{"formula": "Pd3Sn", "sg": "Pmmn", "case": "+0.8% biaxial strain in the (100) plane", "xc": "DFT (PBEsol)", "longest distance from Sn to its first shell of neighbours [Å]": 2.889, "strain normal to the (100) plane [%]": -0.773}
{"formula": "beta-SnS", "case": "-1.5% biaxial strain in the (100) plane", "xc": "DFT (PBEsol)", "longest distance from Sn to its first shell of neighbours [Å]": 2.858}
{"formula": "Sn4S5Se3", "sg": "Cm", "case": "-2% biaxial strain in the (001) plane", "xc": "DFT (PBEsol)", "longest distance from Sn to its first shell of neighbours [Å]": 2.694, "strain normal to the (001) plane [%]": 0.878}
{"formula": "WSnS2Te2", "sg": "Imm2", "case": "+1% biaxial strain in the (100) plane", "xc": "DFT (PBEsol)", "longest distance from Sn to its first shell of neighbours [Å]": 3.110, "strain normal to the (100) plane [%]": -0.329}
{"formula": "SnSi11", "sg": "C222", "case": "-0.75% biaxial strain in the (001) plane", "xc": "r2SCAN meta-GGA", "longest distance from Sn to its first shell of neighbours [Å]": 2.833, "strain normal to the (001) plane [%]": 0.377}
{"formula": "SnGeSb4Te8", "sg": "Cm", "case": "+1.2% biaxial strain in the (001) plane", "xc": "DFT (PBEsol)", "longest distance from Sn to its first shell of neighbours [Å]": 3.380, "strain normal to the (001) plane [%]": -0.766}
{"formula": "TaSn3Se8", "sg": "P2/m", "case": "-1% biaxial strain in the (010) plane", "xc": "r2SCAN+D3(BJ)", "longest distance from Sn to its first shell of neighbours [Å]": 2.748, "strain normal to the (010) plane [%]": 0.359}
{"formula": "Cu6AlSn", "sg": "Pmm2", "case": "+3% uniaxial strain along [001]", "xc": "DFT (PBEsol)", "longest distance from Sn to its first shell of neighbours [Å]": 2.747, "mean transverse strain [%]": -0.943}
{"formula": "GeSnO4", "sg": "P21/c", "case": "+0.8% biaxial strain in the (001) plane", "xc": "DFT (PBE)", "longest distance from Sn to its first shell of neighbours [Å]": 2.099, "strain normal to the (001) plane [%]": -0.548}
{"formula": "Sn2Ge3Si3", "sg": "Cm", "case": "-2.4% uniaxial strain along [100]", "xc": "DFT (PBEsol)", "longest distance from Sn to its first shell of neighbours [Å]": 2.740, "mean transverse strain [%]": 0.510}
{"formula": "ZnSnO2", "sg": "Pmm2", "xc": "PBE+D3(BJ)", "longest distance from Sn to its first shell of neighbours [Å]": 2.264}
{"formula": "SnSiGeO6", "sg": "P1", "case": "+2.4% biaxial strain in the (010) plane", "xc": "DFT (PBEsol)", "longest distance from Sn to its first shell of neighbours [Å]": 1.952, "strain normal to the (010) plane [%]": -2.365}
{"formula": "Ag4In2SnSb", "sg": "Pmm2", "case": "at 3 GPa", "xc": "DFT (PBE)", "longest distance from Sn to its first shell of neighbours [Å]": 3.276, "change in volume [%]": -4.760}
{"formula": "SnGe", "sg": "Fmmm", "case": "+4.5% biaxial strain in the (001) plane", "xc": "DFT (PBE)", "longest distance from Sn to its first shell of neighbours [Å]": 3.317, "strain normal to the (001) plane [%]": -6.361}
{"formula": "SnSiGe2", "sg": "Cm", "case": "-3% biaxial strain in the (100) plane", "xc": "DFT (PBEsol)", "longest distance from Sn to its first shell of neighbours [Å]": 2.634, "strain normal to the (100) plane [%]": 2.169}
{"formula": "SnGeSeTe", "sg": "Pmn21", "case": "+3% biaxial strain in the (010) plane", "xc": "rev-vdW-DF2", "longest distance from Sn to its first shell of neighbours [Å]": 2.865, "strain normal to the (010) plane [%]": -1.450}
{"formula": "PbSnBr2I2", "sg": "Pm", "case": "+1.6% biaxial strain in the (001) plane", "xc": "rev-vdW-DF2", "longest distance from Sn to its first shell of neighbours [Å]": 3.262, "strain normal to the (001) plane [%]": -1.784}
{"formula": "Si2CSn", "sg": "Pmm2", "case": "at 2.5 GPa", "xc": "DFT (PBEsol)", "longest distance from Sn to its first shell of neighbours [Å]": 2.218, "change in volume [%]": -2.264}
{"formula": "TiSnS4", "sg": "Imma", "case": "at 4 GPa", "xc": "DFT (PBEsol)", "longest distance from Sn to its first shell of neighbours [Å]": 2.569, "change in volume [%]": -7.604}
{"formula": "Pd2SnGe", "sg": "Pmn21", "case": "-1% uniaxial strain along [100]", "xc": "r2SCAN meta-GGA", "longest distance from Sn to its first shell of neighbours [Å]": 3.132, "mean transverse strain [%]": 0.410}
{"formula": "eta-AuSn4", "sg": "Ccce", "case": "-0.8% biaxial strain in the (010) plane", "xc": "DFT (PBE)", "longest distance from Sn to its first shell of neighbours [Å]": 3.085, "strain normal to the (010) plane [%]": 0.805}
{"formula": "AgCuAu2Sn2", "sg": "Cmcm", "case": "-1.2% biaxial strain in the (001) plane", "xc": "DFT (PBE)", "longest distance from Sn to its first shell of neighbours [Å]": 3.071, "strain normal to the (001) plane [%]": 1.303}
{"formula": "Sn2SiS4", "sg": "P21/c", "case": "+3% uniaxial strain along [010]", "xc": "rev-vdW-DF2", "longest distance from Sn to its first shell of neighbours [Å]": 2.832, "mean transverse strain [%]": -0.803}
{"formula": "Ag4PdNiSn2", "sg": "Pm", "case": "-1% biaxial strain in the (001) plane", "xc": "DFT (PBEsol)", "longest distance from Sn to its first shell of neighbours [Å]": 3.085, "strain normal to the (001) plane [%]": 1.484}
{"formula": "Si3GeSn2", "sg": "Imm2", "case": "+2% biaxial strain in the (001) plane", "xc": "r2SCAN meta-GGA", "longest distance from Sn to its first shell of neighbours [Å]": 2.761, "strain normal to the (001) plane [%]": -1.592}
{"formula": "Mn5FeSn2", "sg": "Amm2", "xc": "DFT (PBEsol)", "longest distance from Sn to its first shell of neighbours [Å]": 2.716}
{"formula": "Ge3Sn", "sg": "P21/m", "case": "+1.6% biaxial strain in the (001) plane", "xc": "r2SCAN meta-GGA", "longest distance from Sn to its first shell of neighbours [Å]": 2.736, "strain normal to the (001) plane [%]": -0.814}
{"formula": "Sn5Ge11", "sg": "Pmm2", "case": "+0.75% biaxial strain in the (010) plane", "xc": "DFT (PBEsol)", "longest distance from Sn to its first shell of neighbours [Å]": 2.667, "strain normal to the (010) plane [%]": -0.462}
{"formula": "Sn2Ge2Se3Te", "sg": "Pm", "case": "+1.6% uniaxial strain along [010]", "xc": "rev-vdW-DF2", "remark": "doubtful", "longest distance from Sn to its first shell of neighbours [Å]": 3.506}
{"formula": "TiSnSe4", "sg": "Imma", "case": "-1.5% biaxial strain in the (001) plane", "xc": "DFT (PBEsol)", "longest distance from Sn to its first shell of neighbours [Å]": 2.763, "strain normal to the (001) plane [%]": 1.232}
{"formula": "Si3Ge2Sn", "sg": "Imm2", "case": "+0.5% biaxial strain in the (001) plane", "xc": "DFT (PBE)", "longest distance from Sn to its first shell of neighbours [Å]": 2.619, "strain normal to the (001) plane [%]": -0.381}
{"formula": "Sn2Pt2S7Se", "sg": "Cm", "case": "-3% uniaxial strain along [010]", "xc": "DFT (PBE)", "longest distance from Sn to its first shell of neighbours [Å]": 2.704, "mean transverse strain [%]": 0.740}